RbLi₂F₃ (I4/mmm), neutral fluorine vacancy (4-fold site), 30-atom cell, from the pure elements
functional: BLYP
formation energy: 7.3 eV

Au₈Cu₃ (C2/m), neutral copper vacancy (next to 12 Au), 33-atom cell
functional: rev-vdW-DF2
mean density of states in a window of roughly ±0.4 eV centred on EF: 0.306 states/eV per atom

Ta2WV3C6 (C2/m), neutral Ta-on-V antisite (site 2 of 2), 24-atom cell, from the pure elements
functional: GGA-PBEsol
formation energy: -0.2 eV

VPt₄Ni₃ (I4/mmm), neutral hydrogen interstitial, 32-atom cell
functional: HSE
mean density of states in a window of roughly ±0.4 eV centred on EF: 0.285 states/eV per atom
spin polarisation in the vicinity of the Fermi level: -11.69 %
maximum site-projected spin moment: 1.373 μ_B

CdZn3Se2Te2 (Pmm2), neutral Zn vacancy (next to 4 Te), 32-atom cell, from the pure elements
functional: optPBE-vdW
remark: doubtful: it includes the strain energy of another functional's geometry
formation energy: 1.8 eV

ordered V₂Se₀.₂₅S₀.₇₅ (I4mm)
functional: PBEsol+DMFT
maximum dynamically screened moment of a d shell in the paramagnetic state: 0.239 μ_B
largest instantaneous d-shell magnetic moment: 1.877 μ_B
QP mass enhancement: 1.287

Ti₅Te₄(110) (I4/m), 7.1 Å film
functional: GGA-PBEsol
WF: 3.8 eV

PdSe (P42/mmc)
functional: MS-B86bl
mean density of states in a window of roughly ±0.4 eV centred on EF: 0.449 states/eV per atom

NiMoAlB₂ (C2/m)
functional: GGA-PBEsol
atomic volume: 10 Å³ per atom

InGa₅P₄As₂ (Cm)
functional: r2SCANh
computed largest eigenvalue gap in the neighborhood of the Fermi level: 1.796 eV
computed energy gap between occupied and unoccupied states: 1.796 eV

KScSeTe(112̄0) (R3m), 4.1 Å film
functional: AM05
ionisation energy: 4.8 eV

YCuBi₂(100) (P4/nmm), 9.0 Å film
functional: r2SCAN+SOC
remark: doubtful: it includes the strain energy of another functional's geometry
E_surf: 0.6 J/m^2